First-principles data

- ordered Ti0.75Hf0.25C (space group No. 65), -2% isotropic strain within the (001) plane: HSE06 hybrid DFT computed band-gap energy 0.0 eV
- ordered GeSe0.5Te0.5 (space group No. 6): rev-vdW-DF2 (remark: doubtful: the gap is so narrow that the bands may be crossed or inverted) computed band-gap energy 0.1 eV
- Hf3B2N (space group No. 164), uniaxial [0001] strain of +1.2%: rev-vdW-DF2 computed band-gap energy 0.0 eV
- NiAs-type BaO (space group No. 194), fixed RaO cell: HSE06 hybrid DFT computed band-gap energy 3.7 eV [measured: unstrained BaO (NaCl structure, Fm-3m): band gap 3.98 eV (2 K, direct, at X)]